First-principles data

formula; functional; remark; energy of the segregated solute minus that at its most stable site in bulk Cu [eV]
grain boundary diffusion of Ni along the Σ5 (210)[001] symmetric tilt grain boundary in fcc Cu; RPBE; the same calculation in r2SCAN missed its lab check; 0.00